Simulation summary

a single Si adatom on monolayer 1T-PtS2
functional: r²SCAN+rVV10
remark: the program warned about an electronic state
d_min(adatom–S) at the saddle point of the lowest-energy hopping path: 2.31 Å
saddle-point height over the outermost atom of the clean surface, lowest-energy hopping path: 1.60 Å
Bader charge at the saddle point of the lowest-barrier hop: 0.97 e
size of the adatom's Hirshfeld spin moment at the activated state of the easiest hop: 0.12 μB